Calculated properties

PBEsol run on Li2GeS3 in Cc (remark: doubtful) finished: CBM effective mass = 1.14 mₑ
MACE-MPA-0 (machine-learned potential) run on SrNbSbS6 in #149, under uniaxial strain of +3% in the [0001] direction, other dimensions fixed finished: strain energy = 2.842 meV/atom, uniaxial stress (tension positive) = 1.140 GPa
PET-OMAD-S+D3(BJ) (machine-learned potential) run on tin platinum selenide SnPtSe4, ultrathin sheet, uniaxial strain of -1.2% in the sheet plane, transverse to the shortest primitive vector finished: strain energy = 1.080 meV/atom, uniaxial stress (tension positive) = -0.722 N/m
PBE run on Ti10Co3Sb3 in P-62m finished: highest spin moment of any atom = 0.000 μB
PET-OMAD-S (machine-learned potential) run on cadmium selenide CdSe, ultrathin sheet finished: average two-dimensional elastic modulus E_2D = 25.90 N/m
PBE run on GeSi2N4 in #6, under biaxial strain of +0.75% in the (100) plane finished: CBM effective mass = 0.39 mₑ
PET-OMat-S (machine-learned potential) run on ordered K0.5Na0.5Cl in #164, under biaxial strain of +1.5% in the (0001) plane finished: cell volume per atom = 28.2 Å³/atom
SevenNet-l3i5 (machine-learned potential) run on calcium hafnium tin oxide Ca2HfSnO6 in #225 finished: E_f = -2.68 eV atom⁻¹
PBEsol run on Gd-Fe-Al compound GdFe4Al8 in #139, under biaxial strain of -0.8% in the (001) plane finished: relative change in the (001) interplanar spacing = 0.319 %
PBE run on Li2CaMn3O8 in R-3m finished: cell volume per atom = 11.6 Å³/atom
r2SCAN run on CPb3 in #6 finished: N(E) within ~0.4 eV of E_F = 0.365 states/eV per atom
PW91 run on In3GaAs3Sb in Amm2 finished: E_f = -0.19 eV atom⁻¹
PBEsol run on Fe4STe3 in Pmm2, +1% biaxial strain in the (100) plane (remark: doubtful) finished: maximum first-shell Te–neighbour separation r_max = 2.556 Å, relative change in the (100) interplanar spacing = -0.362 %
r2SCAN run on Cd4TeSeS2 in #8 finished: mass per unit volume = 5.232 g/cm³, average nearest-neighbor distance = 2.604 Å, a-axis lattice constant = 15.96 Å, b-axis length = 4.337 Å, length of lattice vector c = 7.474 Å, lattice angle β of the conventional cell = 117.9 degrees
r2SCAN run on cadmium zinc tin oxide CdZnSn4O10 in #38, under biaxial strain of +2% in the (010) plane finished: maximum first-shell Cd–neighbour separation r_max = 2.500 Å, relative change in the (010) interplanar spacing = -1.939 %
r2SCAN run on L12 FeCu3 (remark: not the ground state) finished: E_f = 0.22 eV atom⁻¹